Simulation summary

cubic BN(110) with an orthorhombic CdP<sub>2</sub>(100) overlayer was studied in r2SCAN+rVV10 with HSE06 band edges, where its valence offset (film less substrate) equals 2.25 eV and its conduction offset (film less substrate) equals -1.42 eV.
Sr<sub>2</sub>Cr<sub>3</sub>As<sub>2</sub>O<sub>2</sub> [I4/mmm, No. 139] was studied in r2SCAN, where its density equals 5.57 g/cm³, its energy above competing phases equals -28 meV/atom, its cohesive energy equals 4.39 eV/atom and its states at Fermi level equals 0.37 per eV per atom.
Fm-3m Rh(100) on C2/m TaSb2(20-1), fit 3 was studied in r2SCAN+rVV10, where its work of separation equals 3.42 J/m², its shortest distance across equals 2.42 Å and its contact potential equals 0.344 eV.
Within a dielectric-dependent hybrid with spin–orbit coupling, the BaTi<sub>0.5</sub>Ge<sub>0.5</sub>O<sub>3</sub>/KNbO<sub>3</sub> heterojunction on SrTiO<sub>3</sub>(001) is found to have a hole barrier from the first layer into the second of 0.0724 eV, a theoretical first layer's gap of 4.41 eV and a theoretical second layer's gap of 2.98 eV.
orthorhombic AuSn<sub>4</sub>(110) on fcc Cu(100), fit 4 was studied in r2SCAN+rVV10, where its work of separation equals 2.26 J/m², its shortest distance across equals 2.54 Å and its contact potential equals -0.261 eV.
Within r2SCAN+rVV10, cubic KBr(100) on cubic Ge(100) is found to have a work of separation of 0.281 J/m², a shortest distance across of 2.71 Å and an interface dipole of -1.21 eV.
Within r2SCAN+rVV10, cubic Ir(100) on cubic TaIr<sub>3</sub>(100), fit 3 is found to have a work of separation of 8.08 J/m², a shortest distance across of 2.73 Å and a contact potential of 0.600 eV.
trigonal Sc<sub>2</sub>C(01-11) on monoclinic SrSiO<sub>3</sub>(10-1) was studied in r2SCAN+rVV10, where its shortest distance across equals 2.06 Å and its interface dipole equals 1.03 eV.
monoclinic Ba<sub>2</sub>TiO<sub>4</sub>(10-1) on orthorhombic LiB<sub>3</sub>O<sub>5</sub>(100) was studied in r2SCAN+rVV10, where its work of separation equals 1.34 J/m², its shortest distance across equals 1.42 Å and its interface dipole equals -1.65 eV.
rhombohedral ZnGeO<sub>3</sub>(0001) on hexagonal BN(0001) was studied in r2SCAN+rVV10, where its work of separation equals 0.538 J/m², its shortest distance across equals 2.52 Å and its interface dipole equals 1.02 eV.
the InAs/InAs<sub>0.375</sub>P<sub>0.1875</sub>Sb<sub>0.4375</sub> heterojunction on GaSb(001) was studied in HSE06 with spin–orbit coupling, where its electron barrier from the first layer into the second equals 0.298 eV, its hole barrier from the first layer into the second equals -0.363 eV, its theoretical first layer's gap equals 0.263 eV and its theoretical second layer's gap equals 0.198 eV.
cubic BaO(100) on cubic Cu<sub>3</sub>TaSe<sub>4</sub>(100) was studied in r2SCAN+rVV10, where its shortest distance across equals 1.84 Å.
P-3m1 Ho2O2Se(0001) on P63/mmc MoSe2(0001), fit 2 was studied in r2SCAN+rVV10, where its work of separation equals 0.371 J/m², its shortest distance across equals 3.08 Å and its interface dipole equals 0.0767 eV.
Pt<sub>2</sub>B [P6<sub>3</sub>/mmc, No. 194] was studied in r2SCAN, where its work of adhesion to MgO(001) by r2SCAN equals 0.50 J/m², its energy of the interface with MgO(001) by r2SCAN equals 2.20 J/m² and its wetting ratio with MgO(001) by r2SCAN equals 0.16.
hexagonal Mg(10-11)/tetragonal MnO<sub>2</sub>(110) was studied in r2SCAN+rVV10 with HSE06 band edges (remark: this method failed a lab check: a barrier's change between two metals on one substrate), where its electron barrier equals 0.0507 eV and its hole barrier equals 1.72 eV.
C dissolved in Cu at 400 K was studied in r2SCAN, where its free energy of segregation to grain boundaries equals -0.802 eV, its segregation energy at the deepest site equals -0.960 eV and its volume added per dissolved atom equals 9.58 Å³.
Mn<sub>2</sub>AlB<sub>2</sub> MAB phase [Cmmm, No. 65] was studied in rev-vdW-DF2, where its net moment equals 0.00 μB per atom.
Within r2SCAN+rVV10 with HSE06 band edges, P4/nmm CaHCl(001) on I-42d CuInS2(110) is found to have a valence offset (film less substrate) of -1.76 eV and a conduction offset (film less substrate) of 1.97 eV.
cubic InSb(110) on cubic RuSi(110) was studied in r2SCAN+rVV10, where its work of separation equals 1.99 J/m², its shortest distance across equals 2.72 Å and its interface dipole equals -1.18 eV.
Within r2SCAN+rVV10 with HSE06 band edges, β-TeO<sub>3</sub>(01-12) with a rhombohedral AlF<sub>3</sub>(01-12) overlayer is found to have a valence offset (film less substrate) of -1.59 eV and a conduction offset (film less substrate) of 6.01 eV.